First-principles data

C3H3BrN2O3 [P21/m] (-1% biaxial strain in the (001) plane) was studied in HISS, where its theoretical Eg (direct) equals 4.650 eV.
Within SevenNet-0+D3(BJ) (machine-learned potential), Li5HCl4 [I4/mmm] (uniaxial strain ∥ [110]: +2%) is found to have a cell volume per atom of 15.0 Å3/atom.
Cu3Ni2Co2 [Imm2] (P = 16 GPa) was studied in DFT-LDA, where its density of states within about 0.2 eV of the Fermi energy equals 1.083 states/eV per atom, its spin polarization ratio near the Fermi energy equals -65.97 % and its largest atomic spin magnetic moment equals 1.455 μ_B.
Within r2SCAN meta-GGA, InSe [I4/mmm] is found to have a theoretical band gap of 0.00 eV. Experiment gives InSe (phase not stated) a band gap of 1.2 eV.
Within SevenNet-0 (machine-learned potential), RuIr3Se8 [R-3] is found to have a cell volume per atom of 18.8 Å3/atom.
Within r2SCAN meta-GGA, Ag3AlB8 [P6/mmm] is found to have a crystal density of 6.016 g cm⁻³, an average nearest-neighbor distance ⟨dNN⟩ of 2.025 Å, a cell length a of 3.018 Å, a unit-cell edge length c of 15.29 Å and a ⟨dNN⟩ (Ag site, 12-fold coordination) of 2.683 Å.
BiZrEr [P4/nmm] (P = 4.5 GPa) was studied in HSE06 hybrid DFT, where its theoretical band gap equals 0.00 eV.
Within DFT (PBEsol), CoCs2SeSF [Cm] (uniaxially strained by +2% along [11-20], zero transverse strain) is found to have a theoretical Eg (direct) of 0.762 eV.